## BN [F-43m], Au on B's site
r²SCAN results
shortest Au–N bond length, q = +2: 1.90 Å
distance of the Au atom from the lattice site, charge +2: 0.01 Å
shortest Au–N bond length, q = +1: 1.92 Å
distance of the Au atom from the lattice site, charge +1: 0.02 Å
shortest Au–N bond length, q = 0: 1.92 Å
distance of the Au atom from the lattice site, charge 0: 0.09 Å

## ScAl7N8 [Cm], interstitial Au, an ordered alloy
DD-RSH-CAM results
shortest Au–N bond length, q = +4: 2.12 Å
shortest Au–N bond length, q = +3: 2.12 Å
shortest Au–N bond length, q = +1: 1.96 Å
shortest Au–N bond length, q = -1: 2.14 Å
shortest Au–N bond length, q = -2: 2.14 Å
shortest Au–Al bond length, q = -3: 2.19 Å

## ordered In0.125Al0.875N [Cm, #8], Au atom occupying an In lattice site, an ordered alloy
HSE06 results
shortest Au–N bond length, q = -2: 2.14 Å
distance of the Au atom from the lattice site, charge -2: 0.32 Å